Calculated properties

Calculations on the Zn vacancy neighboring substitutional W on the In site in IGZO (InGaZnO4) [P2/m, no. 10] (ordered cation arrangement, at the In site with 6 O nearest neighbours, mean distance 2.19 Å, net magnetization 1 μB in charge state +2 and 0 μB in charge state +1) with HISS + one-dimensional multiphonon theory with HSE06 coupling (remark: such values missed their lab check badly, and real capture can be far faster) yield a σ_p (direct multiphonon, 300 K, q = +1) of 6.3e-19 cm². With harmonic transition-state theory on optB88-vdW//rev-vdW-DF2, we obtain for the surface reaction (CH3)3CNH2_ads → CH3C(CH2)(CH3)NH2_ads + H_ads on Ir(111) with 7.8 × 10¹⁴ cm⁻² of preadsorbed NH (slab area 1.03 × 10⁻¹⁴ cm² per cell) (remark: the same calculation in rev-vdW-DF2 missed its lab check on clean surfaces' barriers; the layer has a lower arrangement that the search missed; the barrier may be too high, as the path starts above the reactants' lowest state; the layer rearranges into a higher form than its reference, and a lower one may exist; may be too fast, as any rise to the separated fragments isn't counted) a log10 k_fwd (s⁻¹) at 200 °C of -5.1, a log10 k_fwd (s⁻¹) at 300 °C of -2.1, a log10 k_fwd (s⁻¹) at 400 °C of 0.0 and a log10 of the reactive sticking coefficient at 300 °C, neglecting site blocking by the layer of -12.6. Calculations on a (110) superlattice of perovskite SrTiO3 and SrHfO3 (3 and 1 cation planes in turn, stress-free, space group P21, pseudocubic axes a ≤ b) with LDA (remark: not checked against measurements; the cell is polar, so this may be a frozen ferroelectric's response; omits the quantum motion that keeps real SrTiO3 non-polar) yield an ionic polarisation using formal charges of 11.9 μC/cm². With r2SCAN, we obtain for the Si vacancy neighboring substitutional P on the Si site in 3C-silicon carbide [F-43m, no. 216] (polytype 3C, total charge Q = 0, local symmetry Cs) (remark: the ground state's spin is unsure) a minimum P-C bond distance at the defect site of 1.749 angstrom and a net μ_spin of 3 μB. With r2SCAN, we obtain for W diffusing by the vacancy mechanism in vanadium aluminum carbide (V2AlC) [P63/mmc, no. 194] (occupying the Al lattice site, associated with a missing Al atom) (remark: this method missed its lab check) an activation energy of diffusion at a fixed vacancy concentration of 1.52 eV. Calculations on a Zn atom (bonded to 3 O; to 4 O without the defect; 3.00 Å from the defect) at interstitial H (charge -1; as H on metal; nearest metals Zn at 1.6 Å, Zn at 1.8 Å, Zn at 3.0 Å, Zn at 3.0 Å and Zn at 3.2 Å) in amorphous Ga-Zn oxide (Ga:Zn = 1:5) with r2SCAN (remark: such values missed their lab check; a learned potential made the glass; usually not the lowest form at this charge) yield a nuclear quadrupole coupling constant C_Q of ⁶⁷Zn of 50.3 MHz and a η_Q of 0.22. With LDA, we obtain for wurtzite ZnS with Mg on 4.17% of the cation sites (stress-free, one quasi-random Zn46Mg2S48 cell) (remark: not checked against measurements) a lattice parameter a of 3.748 angstrom and a unit-cell parameter c of 6.156 angstrom. Calculations on Zr-site Al near the a-ZrO2/a-Al2O3 interface (0.7 Å into the amorphous ZrO2 from interface 1, at a site bonded to 7 O, Fermi level at the VBM of amorphous ZrO2, against fcc Al and hcp Zr) with HSE06 (remark: one site in one model; includes a wider rearrangement of the stack; a hybrid's energy for a metal is a doubtful reference; not checked against measurements) yield a formation energy, charge state +1 of 1.62 eV and a formation energy, charge state -1 of 4.42 eV. With r2SCAN, we obtain for Mg impurity at the coincidence-matched Rh(111)/Ta(110) (bcc) heterointerface (1 solute per 0.75 nm², 6:5 surface unit cell match, twist angle 19.5°, Ta strain -0.4% and -2.4%) (remark: not checked against measurements; an idealized interface, with no sites tried inside the Ta) a minimum segregation energy over all sites, relative to a substitutional site in bulk Rh (negative if bound) of -0.14 eV. Calculations on an N atom (in C12H33HfN4; bonded to 2 C and Hf; one of 3 alike) of reacted Hf(NEtMe)4 (turned into C12H33HfN4 (with H from the slab, on O)) on HfO2 (amorphous, 6.7 surface OH per nm²) (surface concentration Γ = 0.42 nm⁻²) with r²SCAN ΔSCF on r²SCAN+rVV10 geometries (remark: not checked against measurements; one small patch, and a learned potential made the glass; other products may be lower) yield a N 1s binding energy shift vs. N bound to 2 C and Hf in gaseous TEMAH of -1.20 eV, an initial-state N 1s binding energy shift with respect to N bound to 2 C and Hf in gaseous TEMAH of -0.51 eV and a ΔBE_final-state(N 1s) relative to N bonded to 2 C and Hf in TEMAHf(g) of -0.69 eV. Calculations on an In atom (bonded to 6 O at 2.04 to 2.35 Å) (the higher in coupling of 2 such) in amorphous In-Ga-Zn oxide (In:Ga:Zn = 3:2:1) (defect-free, quenched sample 5) with r2SCAN (remark: such values missed their lab check, which had only other elements; a learned potential made the glass) yield an indium-115 quadrupolar coupling C_Q of 281 MHz and a η_Q of 0.88. With HSE06, we obtain for substitutional Sc on the Al site in corundum (alumina) (energetically preferred configuration in each charge state) (remark: not checked against measurements) a change in defect formation energy at -1.5% volumetric strain under hydrostatic deformation, charge state 0 of 190 meV, a change in defect formation energy at +1.5% volumetric strain under hydrostatic deformation, charge state 0 of -184 meV, a strain-induced shift in formation energy under -2% in-plane biaxial strain on (001), charge state q = 0 of 451 meV, a strain-induced shift in formation energy under +2% in-plane biaxial strain on (001), charge state q = 0 of -428 meV, a ΔE_form (-1% strain, uniaxial stress ∥ [100], q = 0, most stable orientation) of 77 meV and a ΔE_form (+1% strain, uniaxial stress ∥ [100], q = 0, most stable orientation) of -77 meV. With CCSD(T)//ωB97X-D3(BJ), we obtain for the gas-phase proton-transfer reaction ScH2Br + H2 → ScH3 + HBr (remark: the same calculation in ωB97M-V missed its lab check on transition metals' reaction enthalpies) a ΔH_rxn at 298 K of 225.1 kJ/mol. With HSE06, we obtain for the O interstitial at the SiO2/Si0.5Ge0.5(001) interface (Si0.5Ge0.5 strained to Si) (0.8 Å deep in Si0.5Ge0.5 from interface 2, bonded to 2 Si in the 0 charge state and to 2 Si in the -2 state) (remark: one site in one model; one charge is only metastable; its rebonding leaves an atom further out short of a bond; not converged with the cell's size; its depth differs with its charge; this method missed its lab check) a defect transition level (0/-1) above E_V of Si0.5Ge0.5 of 2.55 eV, a CTL (0/-1) depth below the Si0.5Ge0.5 CBM of -1.81 eV, an ε(0/-1) − E_VBM, a-SiO2 of 7.22 eV, a trap depth below the conduction band of amorphous SiO2, 0/-1 transition of 0.25 eV, a defect transition level (0/-2) above E_V of Si0.5Ge0.5 of 1.69 eV and a CTL (0/-2) depth below the Si0.5Ge0.5 CBM of -0.96 eV. Calculations on substitutional W on the Ge site in ordered GeSe0.75S0.25 [P-1, no. 2] (ordered alloy, Wyckoff site 2i with 1 S and 2 Se neighbors at an average distance of 2.53 Å, chemical potentials of the pure elements) with rev-vdW-DF2 with HSE06 band edges (remark: not checked against measurements) yield a formation energy (E_F = E_g/2) of 2.45 eV and a stable charge state q at midgap E_F of 0.00 e. Calculations on HfS2 (P-3m1) with Nb replacing 2.08% of the Hf atoms, i.e. 3.1×10²⁰ Nb atoms per cm³ (bulk layered crystal, periodic array of neutral dopants, at the undoped r2SCAN+rVV10 lattice, site symmetry 2/m, no spin-orbit coupling) with r²SCAN on r²SCAN+rVV10 geometries (remark: not checked against measurements; another form is close in energy, and other methods may prefer it) yield a calculated lowest majority-spin in-gap impurity band centre, E − E_VBM of 0.78 eV, a calculated E_IB,bottom − E_V for the lowest majority-spin impurity band in the gap of 0.69 eV, a calculated lowest majority-spin in-gap IB top above the VBM of 0.83 eV, an electron occupancy of the lowest spin-up (majority) impurity band in the gap of 100 %, a percentage of the lowest majority-spin impurity band in the gap residing on Nb of 60 % and a Nb neighbor projection of the lowest majority-spin in-gap impurity band of 17 %. With HSE06, we obtain for the P vacancy neighboring substitutional S on the P site in ZB indium phosphide (charge +1, spin 1/2, about C1 symmetry, nucleus: P with 4 In at 2.54 to 2.56 Å, 2.56 Å from the atom with the most spin) (remark: this charge is never the stable one) a spin density integrated over the atom's Voronoi cell of 0.077 electrons, a spin-up minus spin-down s occupation in the atom's PAW sphere of 0.007 electrons, a site-projected net spin of p character (PAW sphere) of 0.036 electrons and a d-projected spin magnetization within the atom's PAW sphere of 0.001 electrons. Calculations on a Si atom (bonded to 3 O at 1.57 to 1.85 Å and 1 N at 1.79 Å; 2.2 Å from the defect's centre; 0.7 Å into the amorphous SiO2 from the interface) at an O vacancy (charge +2; 1.4 Å into the amorphous SiO2 from the interface) in a stack of SiO2/GaN(1-100) interface with PBEsol ΔSCF on HSE06 geometries (remark: atoms' shifts narrowly missed their lab check; one small model of the interface; the frozen core made Si's shifts 12% too large in test molecules; not converged with the cell's size) yield a Si 2p BE shift (reference: mean peak position inside the amorphous SiO2, defect absent) of 1.14 eV and a Si 2p ΔBE (initial-state part, ref. mean BE inside a-SiO2 without the defect) of 1.99 eV. Calculations on the gas-phase insertion Ti(CH3)2Cp2 + SiH2 → Ti(SiH2CH3)(CH3)Cp2 with ωB97X-D3(BJ) yield a Hirshfeld charge of the titanium atom in the product of 0.23 e and a Hirshfeld charge of the silicon atom in the product of 0.16 e. Calculations on solution-phase oxidation of the Si-Si linkage of SiH3-SiH3 (a molecular cluster representing silicon) by HO2⁻ in water (explicit solvation by 2 extra waters, 1 molar etchant, oxidation in more than one elementary step) with ωB97M-V/C-PCM//B3LYP-D4 (remark: this method missed its lab check) yield a Gibbs free energy of the reactant complex relative to the separated reactants at 25 °C of 24.6 kJ/mol, an activation free energy from the separated reactants to the first transition state (Si–O bond formation) at 25 °C of 23.4 kJ/mol, an intermediate Gibbs free energy w.r.t. reactants at infinite separation (unbroken bond, 25 °C) of 19.0 kJ/mol, a Gibbs free energy of TS2 (Si–O bond formation, Si–Si and O–O bond cleavage) relative to the separated reactants at 25 °C of 46.9 kJ/mol and a relative Gibbs energy of the post-reaction complex (25 °C, separated reactants as zero) of -507.8 kJ/mol. With rev-vdW-DF2, we obtain for the decomposition of surface-bound SiH2(CH3)2 to surface-bound SiH(CH3)2 and hydrogen adatom on Co(0001) (remark: this method missed its lab check; it probably has a faster way to split; no saddle was found on the path; further bonds break past the saddle) a ΔE_max of the proposed path vs. adsorbed reactant of 0.00 eV and a barrier along the proposed path, relative to the gas-phase reactant of -0.29 eV. Calculations on the reaction Si(OEt)4 → Si(OEt)3* + OEt* (dissociative adsorption) on Si(100)-p(2×2) buckled-dimer surface, adsorbate-free (simulation box cross-sectional area: 1.18 nm2) with HSE06-D3(BJ)//r²SCAN+rVV10 (remark: r2SCAN+rVV10 missed its lab check on barriers) yield an energy barrier relative to the adsorbed reactants of 0.48 eV, a TS energy relative to isolated reactants of -1.34 eV, a reverse barrier of 1.46 eV and an overall E_a (max. rise from any state to a later state) of 0.48 eV. With r2SCAN, we obtain for an O atom (bonded to 4 Zn; 2.95 Å from the defect) at interstitial H (charge -1; as a hydroxyl; nearest metals Zn at 2.5 Å, Zn at 2.6 Å, Zn at 2.7 Å, Zn at 2.7 Å and Zn at 2.8 Å) in indium zinc oxide (amorphous, 1 In per 3 Zn) (remark: not checked against measurements; a learned potential made the glass; it may ionize in a larger cell; metals trap two of the electrons, and in HSE06 such forms are almost never as stable as charge +1; includes a lasting rearrangement of the glass; without the cell's charged background, about 0.2 eV higher per unit of positive charge; with the core hole its sign may differ) an O 1s XPS binding energy shift (initial-state approximation) referenced to the mean of all O sites in the defect-free film of 0.28 eV and an O 1s binding energy shift in the initial-state approximation, relative to the same atom without the defect of -0.21 eV. Calculations on a Ge-site vacancy close to the SiO2/Si0.25Ge0.75(001) interface with relaxed Si0.25Ge0.75 (4.7 Å into the Si0.25Ge0.75 from interface 2, site bonded to 3 Ge + 1 Si, E_F at the Si0.25Ge0.75 VBM, vs. Ge) with r2SCAN (remark: one site in one model; a nearby site is lower; a lower state of another sort isn't counted; includes a wider rearrangement of the stack; the carrier is trapped on other atoms nearby; not checked against measurements) yield a formation energy, charge state +1 of 3.52 eV. Calculations on the gas-phase oxidative addition of HCl to RhH(PF3)3 to form RhH2Cl(PF3)3 with ωB97M-V//ωB97X-D3(BJ) yield an Eckart κ(T) for the highest transition state at T = 100 °C of 1.5, an Eckart κ(T) for the highest transition state at T = 200 °C of 1.3, an Eckart κ(T) for the highest transition state at T = 300 °C of 1.2 and an Eckart κ(T) for the highest transition state at T = 400 °C of 1.1. Calculations on the gas-phase proton-transfer reaction WCl5 + PH3 → W(PH2)Cl4 + HCl with transition-state theory with Eckart tunneling on ωB97M-V//ωB97X-D3(BJ) (remark: this method missed its lab check on rates; strong spin-orbit coupling is left out) yield a log10 of the fraction of collisions leading to reaction at 100 °C (high-pressure limit) of -14.4, a log10 of the fraction of collisions leading to reaction at 200 °C (high-pressure limit) of -12.3, a log10 of the fraction of collisions leading to reaction at 300 °C (high-pressure limit) of -10.8 and a log10 of the fraction of collisions leading to reaction at 400 °C (high-pressure limit) of -9.8. With harmonic transition-state theory on optB88-vdW//rev-vdW-DF2, we obtain for the reaction Pt(CH2CHCH2)2* → Pt(CH2CHCH2)* + CH2CHCH2* on Si-terminated PtSi(011) (axes b < a < c) precovered with 5.7 I per nm² (1.58 nm² cell) (remark: the same calculation in rev-vdW-DF2 missed its lab check on clean surfaces' barriers; the surface itself rearranges; the layer rearranges into a higher form than its reference, and a lower one may exist; an adsorbed state may be short-lived; may be too fast, as any rise to the separated fragments isn't counted) a log10 k_fwd (s⁻¹) at 200 °C of 11.2, a log10 k_fwd (s⁻¹) at 300 °C of 11.6 and a log10 k_fwd (s⁻¹) at 400 °C of 11.9. With r2SCAN, we obtain for Zr diffusion along the coincidence interface of Cu(111) with N-terminated WC-type TaN(0001) (matched at 4:3 surface cells, rotated by 30°, TaN strained by -0.6% and -0.6%) (remark: this method missed its lab check; an idealized interface) a solute segregation energy from the preferred site in bulk copper (negative for binding) of -3.20 eV. Calculations on SiH2Cl2* dissociation to SiH2Cl* and Cl* on the Ni/Si-terminated NiSi(111) surface at a preadsorbed PF3 coverage of 2.6 nm⁻² (slab area 1.16 × 10⁻¹⁴ cm² per cell) with r²SCAN+rVV10//rev-vdW-DF2 (remark: the same calculation in rev-vdW-DF2 missed its lab check on clean surfaces' barriers; the saddle is mainly another motion than the bond's breaking) yield an activation energy from the adsorbed reactant of 0.58 eV, a reverse E_a relative to isolated adsorbed products of 2.22 eV and a transition-state energy relative to the gas-phase reactant of 0.15 eV. With r²SCAN+rVV10, we obtain for the reaction Mg-O-H* + ZnEt2 → Mg-O-ZnEt* + C2H6 (next cycle's ligand exchange; following O-H* + MgCp2 → O-Mg(C5H5)* + CpH and then O-Mg(C5H5)* + H2O → O-Mg(OH)* + CpH; the grafted Mg is bonded to two O and one OH of the surface) on OH-terminated α-cristobalite SiO2(101) with 4.9 OH nm⁻² as single silanols (simulation box cross-sectional area: 1.63 nm2) (remark: the starting surface has a lower form) a calculated thin-slab band gap with surface states for the starting surface of 5.62 eV. Calculations on Fe on Ga's site next to Zn on Ga's site in wurtzite GaN [P63mc] (charge -1, spin 5/2, about Cs symmetry, nucleus: N with 2 Ga at 1.91 Å, 1 Fe at 1.92 Å and 1 Zn at 2.03 Å, 1.92 Å from the atom with the most spin) with DD-PBE0 on HSE06 geometries yield a ¹⁴N isotropic hyperfine coupling constant of 5.18 MHz, an axial part b of the ¹⁴N hyperfine interaction (A∥ = a_iso + 2b) of 0.90 MHz and a spin density integrated over the atom's Voronoi cell of 0.216 electrons. Calculations on the aqueous conversion of [Pb(HSO4)(H2O)6]⁺ (pentagonal bipyramidal, singlet, ligand bound by 1 sulfuryl O, protonated at sulfuryl O) to [Pb(HSO4)(H2O)5]⁺ (octahedral, singlet, ligand bound by 1 sulfuryl O, protonated at sulfuryl O) (balanced by liquid water; ligand, in any protonation state: sulfate) with ωB97M-V/SMD//B3LYP-D4 with 12 explicit outer waters and a learned potential's vibrations (remark: not checked against measurements; unsure by about 10 kJ/mol) yield a ΔG⦵ at 25 °C of 10.0 kJ/mol.